Simulation summary

1. In2AlP2As [P3m1], +1.6% biaxial strain in the (0001) plane: PBEsol computed band gap 0.52 eV